Simulation summary

With LAK on r2SCAN geometries, we obtain for a Zn atom (with a share of the trapped electrons; neighbours O at 2.01, 2.04 and 2.08 Å; nearest metal Zn at 2.66 Å; 1.73 Å from the defect) at an O vacancy (charge 0; the missing O was bonded to 1 Ga and 3 Zn; nearest metals Zn at 1.7 Å, Zn at 1.7 Å, Zn at 1.9 Å, Ga at 2.1 Å and Ga at 3.3 Å) in amorphous multicomponent oxide with In, Ga and Zn cations in a mole ratio of 1:3:6 (remark: such values missed their lab check; a learned potential made the glass) a quadrupole coupling C_Q of ⁶⁷Zn of 12.6 MHz and a field-gradient asymmetry η of 0.36.

With HSE06 on r2SCAN geometries, we obtain for a Zn atom (bonded to 4 O; 2.29 Å from the defect) at interstitial H (charge -1; as H on metal; nearest metals Zn at 1.6 Å, Zn at 1.7 Å, Zn at 2.3 Å, Zn at 2.5 Å and Ga at 2.9 Å) in a-Ga-Zn-O (cation ratio Ga:Zn = 1:2) (remark: such values missed their lab check; a learned potential made the glass; usually not the lowest form at this charge) a quadrupole coupling C_Q of ⁶⁷Zn of 11.1 MHz.

Calculations on a Zn atom (bonded to 4 O; 3.30 Å from the defect) at an O vacancy holding two H (charge +2; as one H on metal and a hydroxyl; the missing O was bonded to 1 In and 3 Zn; nearest metals Zn at 1.9 Å, Zn at 2.0 Å, In at 2.2 Å, Zn at 2.2 Å and Zn at 2.8 Å) in amorphous In-Zn oxide (In:Zn = 1:2) with r2SCAN (remark: such values missed their lab check; a learned potential made the glass) yield a quadrupole coupling C_Q of ⁶⁷Zn of 20.5 MHz and a field-gradient asymmetry η of 0.23.

With r2SCAN with semicore states, we obtain for a Zn atom (bonded to 4 O at 1.99 to 2.04 Å) in a-In-Zn-O (cation ratio In:Zn = 1:5) (defect-free, quenched sample 6) (remark: such values missed their lab check; a learned potential made the glass) a quadrupole coupling C_Q of ⁶⁷Zn of -14.1 MHz.

Calculations on a Zn atom (bonded to 4 O at 1.90 to 2.05 Å) in amorphous multicomponent oxide with In, Ga and Zn cations in a mole ratio of 2:1:3 (defect-free, quenched sample 6) with LAK on r2SCAN geometries (remark: such values missed their lab check; a learned potential made the glass) yield a quadrupole coupling C_Q of ⁶⁷Zn of -20.8 MHz.

Calculations on a Zn atom (bonded to 4 O; 3.01 Å from the defect) at an O vacancy holding one H (charge -1; as H on metal; the missing O was bonded to 5 Zn; nearest metals Zn at 2.0 Å, Zn at 2.0 Å, Zn at 2.2 Å, Zn at 2.4 Å and Zn at 2.5 Å) in a-Ga-Zn-O (cation ratio Ga:Zn = 1:5) with HSE06 on r2SCAN geometries (remark: such values missed their lab check; a learned potential made the glass; it may ionize in a larger cell; metals trap two of the electrons, and in HSE06 such forms are almost never as stable as charge +1) yield a quadrupole coupling C_Q of ⁶⁷Zn of 32.9 MHz.

With HSE06 on r2SCAN geometries, we obtain for a Zn atom (bonded to 4 O; 3.37 Å from the defect) at an O vacancy holding one H (charge -1; as H on metal; the missing O was bonded to 2 Ga and 1 Zn; nearest metals Ga at 1.6 Å, Zn at 1.8 Å, Ga at 3.1 Å, Zn at 3.4 Å and Ga at 3.5 Å) in a-Ga-Zn-O (cation ratio Ga:Zn = 2:1) (remark: such values missed their lab check; a learned potential made the glass; metals trap two of the electrons) a quadrupole coupling C_Q of ⁶⁷Zn of 30.5 MHz.

Calculations on a Zn atom (bonded to 4 O; 2.44 Å from the defect) at interstitial H (charge +1; as a hydroxyl; nearest metals Zn at 2.4 Å, Zn at 2.4 Å, Zn at 2.4 Å, Zn at 2.7 Å and Ga at 2.7 Å) in a-Ga-Zn-O (cation ratio Ga:Zn = 1:1) with HSE06 on r2SCAN geometries (remark: such values missed their lab check; a learned potential made the glass) yield a quadrupole coupling C_Q of ⁶⁷Zn of 24.4 MHz.

With LAK on r2SCAN geometries, we obtain for a Zn atom (bonded to 4 O; 2.08 Å from the defect) at an O vacancy with one H 3.5 Å away (charge -1; as H on metal; the missing O was bonded to 1 In and 3 Zn; the metals nearest to the vacant site are Zn at 1.5 Å, Zn at 2.0 Å, Zn at 2.1 Å, In at 2.1 Å and In at 3.5 Å) in a-In-Zn-O (cation ratio In:Zn = 1:3) (remark: such values missed their lab check; a learned potential made the glass; it may ionize in a larger cell; metals trap two of the electrons, and in HSE06 such forms are almost never as stable as charge +1; the sign means little, as η is near 1) a quadrupole coupling C_Q of ⁶⁷Zn of -30.1 MHz.